Simulation summary

r2SCAN run on SrFeCoSi2 in I-4m2, no. 119 finished: incompressibility = 79 GPa
TM run on ramsdellite TiO2 in Pnma, Rh substituting for Ti, 1 in 8 finished: total magnetization of the cell = 0.998 μ_B, maximum site-projected spin moment = 0.595 μ_B
WC run on Ti3MoSi4 in Cmc2_1, no. 36, (110) facet, 11.7-Å-thick slab finished: calculated VBM–CBM gap = 0.00 eV
PBEsol+DMFT run on kotulskite (palladium monotelluride) finished: largest paramagnetic-state d-shell local moment at long times = 0.034 μ_B, largest instantaneous d-electron local moment = 0.747 μ_B, mass enhancement m*/m = 1.032
HSE06 run on ScIn3Ga4O12 in C2/m, no. 12 finished: atomic volume = 11.4 Å3/atom
r2SCAN run on Cd4AsSe2I in I-42m, no. 121, (100) facet, 9.3-Å-thick slab finished: surface formation energy = 0.40 J m⁻²
r2SCAN run on Co6BSn2 in Fm-3m, no. 225, (111) facet, 4.3-Å-thick slab (remark: doubtful) finished: net magnetic moment μ = 1.06 μ_B/atom
HSEsol run on BaCuAs in P2_13, no. 198, (001) facet, 9.9-Å-thick slab finished: calculated VBM–CBM gap = 1.44 eV
r2SCAN run on Y2ZrPd9 in P4/mmm, no. 123, In incorporated on the Pd sublattice (site 4 of 4), on 1 of 18 sublattice sites finished: unit-cell edge length a = 4.065 angstrom, c-axis length = 12.38 angstrom, average bond length at the dopant site (12 nearest neighbors) = 2.929 angstrom, lattice volume change on a per-atom basis = 1.699 %
r2SCAN-L run on CaMg6VO8 in P4/mmm, no. 123, neutral Mg vacancy (site 2 of 3), supercell size: 32 atoms, reference: pure elements (remark: doubtful: it includes the strain energy of another functional's geometry) finished: E_form = 2.77 eV
HLE17 run on BaSrCa4O6 in C2/m, no. 12 finished: calculated VBM–CBM gap = 3.89 eV
PBEsol run on Hf5Sb3 in Fmmm, no. 69 finished: DOS within ~0.4 eV of E_F = 0.476 states/eV per atom
PET-OMat-S (machine-learned potential) run on ordered Si0.5Sn0.375Ge0.125 in P-43m, no. 215 finished: ΔH_f = 0.14 eV per atom
r2SCAN run on CsTiO6I in P312, no. 149 (remark: doubtful) finished: m_h* (harmonic average over directions) = 3.214 m_e
r2SCAN run on Y3Ir2AgIn3 in P-62m, no. 189, (10-10) facet, 13.1-Å-thick slab (remark: doubtful) finished: DOS within ~0.2 eV of E_F = 0.541 states/eV per atom
r2SCAN+D3(BJ)-ATM run on CdSnO3 (cadmium metastannate) in Pnma, no. 62, (100) facet, 11.2-Å-thick slab finished: surface formation energy = 1.52 J m⁻²
PBEsol run on Zr2Ta3Ir in P6_3/mmc, no. 194 finished: DOS within ~0.4 eV of E_F = 0.752 states/eV per atom, isotropic shear modulus μ (Hill approximation) = 78.78 GPa, modulus of elasticity (Hill average) = 207.8 GPa, C11 = 285.1 GPa, C12 = 117.1 GPa, C13 = 154.5 GPa
PBEsol run on In8Se in I4/mmm, no. 139, (110) facet, 16.0-Å-thick slab finished: WF = 3.79 eV
MACE-MPA-0 (machine-learned potential) run on Pd2B in Pnnm, (001) surface, 7.8 Å film finished: surface formation energy = 1.78 J m⁻²
WC run on AgCu4Al3 in Pmma, no. 51, Pb incorporated on the Ag sublattice, on 1 of 4 sublattice sites (remark: doubtful: it includes the strain energy of another functional's geometry) finished: substitution energy E_sub = 1.90 eV
AM05 run on FeSi2 in Cmce, Ir substituting for Fe (site 1 of 2), 1 in 8 finished: total magnetization of the cell = 0.994 μ_B, maximum site-projected spin moment = 0.174 μ_B
PBEsol run on Pt4Ni3PdAu4Ga4 in I4mm, no. 107 finished: DOS within ~0.4 eV of E_F = 0.358 states/eV per atom, isotropic shear modulus μ (Hill approximation) = 55.14 GPa, modulus of elasticity (Hill average) = 151.4 GPa, Γ-point frequency of the computational cell's topmost phonon branch = 264.2 1/cm, excess enthalpy over a mechanical mixture of P4mm PtPdAuGa and P4mm PtNiAuGa = 10.53 meV/atom, Poisson's ratio (Voigt–Reuss–Hill average) = 0.372
r2SCAN run on Ti2Sn in Cmcm, no. 63, (001) facet, 8.9-Å-thick slab finished: surface formation energy = 1.67 J m⁻²
r2SCAN+D3(BJ) run on ordered BaGaAlSe2.5S1.5 in P1, no. 1 (remark: doubtful: it includes the strain energy of another functional's geometry) finished: excess enthalpy over a mechanical mixture of P4/nbm BaGaAlS4 and P4/nbm BaGaAlSe4 = 5.374 meV/atom
r2SCAN run on In8N5As3 in P3m1, neutral In vacancy (site 4 of 8), 48-atom cell finished: mean outward NN displacement Δr around the defect = -0.490 angstrom, maximum host-atom displacement = 0.548 angstrom
HSEsol+SOC run on Cs3IrF6 in C2/m, (010) surface, 6.4 Å film finished: VBM depth below vacuum = 3.89 eV
B3LYP run on MgSnO2 in Ama2, N substituting for O (next to 1 Mg and 3 Sn), 1 in 16 finished: calculated max. energy gap near E_F = 1.839 eV, calculated HOMO-LUMO energy gap ΔE_HL = 1.207 eV, total magnetization of the cell = 1 μ_B, maximum site-projected spin moment = 0.295 μ_B
PBEsol run on IrRh4 in R-3m, no. 166, (10-11) facet, 9.3-Å-thick slab finished: DOS within ~0.2 eV of E_F = 1.370 states/eV per atom
r2SCAN+rVV10 run on Mg2SeI2 in R-3m, no. 166, 2D sheet, 1-layer finished: VBM depth below vacuum = 6.43 eV
HISS run on SrHN in I4mm, no. 107, (110) facet, 7.9-Å-thick slab (remark: doubtful: it includes the strain energy of another functional's geometry) finished: surface formation energy = 0.24 J m⁻²
HSE06 run on TaCuZn2 in P4mm, no. 99, (110) facet, 7.9-Å-thick slab finished: calculated VBM–CBM gap = 0.00 eV
HSE06 run on Y4BSe2S in Cmmm finished: incompressibility = 82 GPa